[r2SCAN meta-GGA] Cd2Ge2As3P [C2]: P–neighbour distance averaged over the 4 closest atoms = 2.460 Å, As–neighbour distance averaged over the 4 closest atoms = 2.545 Å
[HSE06 hybrid DFT] Ga₃Al₂As₃PSb [C2]: P–neighbour distance averaged over the 4 closest atoms = 2.402 Å, As–neighbour distance averaged over the 4 closest atoms = 2.469 Å
[r2SCAN meta-GGA] Ga₈Al₂N₄As₃P₃ [Pm]: P–neighbour distance averaged over the 4 closest atoms = 2.303 Å, As–neighbour distance averaged over the 4 closest atoms = 2.360 Å
[GGA-PBEsol] In₁₀N₂AsP₃Sb₄ [Pm]: P–neighbour distance averaged over the 4 closest atoms = 2.559 Å, As–neighbour distance averaged over the 4 closest atoms = 2.619 Å
[r2SCAN meta-GGA] In4Ga4Al4P11N [Fmm2]: P–neighbour distance averaged over the 4 closest atoms = 2.427 Å
[r²SCAN+rVV10] CrPS₄ [C2/m]: P–neighbour distance averaged over the 4 closest atoms = 2.054 Å
[r2SCAN meta-GGA] InGa2AlP3N [Cm]: P–neighbour distance averaged over the 4 closest atoms = 2.386 Å, N–neighbour distance averaged over the 4 closest atoms = 2.092 Å
[HSE06 hybrid DFT] In₅AlAs₂P₄ [P1]: P–neighbour distance averaged over the 4 closest atoms = 2.533 Å
[GGA-PBEsol] Zn₄Si₄Bi₆SbP [P1]: P–neighbour distance averaged over the 4 closest atoms = 2.349 Å
[r2SCAN meta-GGA] GaIn₃SbP₂As [Cm]: P–neighbour distance averaged over the 4 closest atoms = 2.552 Å, Sb–neighbour distance averaged over the 4 closest atoms = 2.717 Å
[r2SCAN meta-GGA] Mg₄In₂AsPN₈ [Pm]: P–neighbour distance averaged over the 4 closest atoms = 1.666 Å, As–neighbour distance averaged over the 4 closest atoms = 1.803 Å
[r2SCAN meta-GGA] CdIn₂SnAs₂P₂ [Fmm2]: P–neighbour distance averaged over the 4 closest atoms = 2.567 Å
[r2SCAN meta-GGA] Al₈N₄As₃P [Cm]: P–neighbour distance averaged over the 4 closest atoms = 2.323 Å, As–neighbour distance averaged over the 4 closest atoms = 2.375 Å
[HSE06 hybrid DFT] CuGa3AsPTe2 [I212121]: P–neighbour distance averaged over the 4 closest atoms = 2.407 Å
[r2SCAN meta-GGA] InGa₄P₃NSb [Cm]: P–neighbour distance averaged over the 4 closest atoms = 2.405 Å, N–neighbour distance averaged over the 4 closest atoms = 2.126 Å
[HSE06 hybrid DFT] In₅Sb₂PS₃ [Pmm2]: P–neighbour distance averaged over the 4 closest atoms = 2.575 Å
[r2SCAN meta-GGA] InAl₃As₂P₂ [Pmm2]: P–neighbour distance averaged over the 4 closest atoms = 2.434 Å
[r2SCAN meta-GGA] Mo4As5P [Cm]: P–neighbour distance averaged over the 4 closest atoms = 2.459 Å, As–neighbour distance averaged over the 4 closest atoms = 2.539 Å
[r2SCAN meta-GGA] Ga₆NSb₂PAs₂ [Pm]: P–neighbour distance averaged over the 4 closest atoms = 2.398 Å, Sb–neighbour distance averaged over the 4 closest atoms = 2.568 Å
[r2SCAN meta-GGA] Au2AsPO8 [C2]: P–neighbour distance averaged over the 4 closest atoms = 1.546 Å, As–neighbour distance averaged over the 4 closest atoms = 1.707 Å
[HSE06 hybrid DFT] FePSe [P2₁/c]: P–neighbour distance averaged over the 4 closest atoms = 2.301 Å
[r2SCAN meta-GGA] Ga₅P₂As₂Sb [Cm]: P–neighbour distance averaged over the 4 closest atoms = 2.390 Å
[r2SCAN meta-GGA] InGa₆P₄Sb₃ [Cm]: P–neighbour distance averaged over the 4 closest atoms = 2.430 Å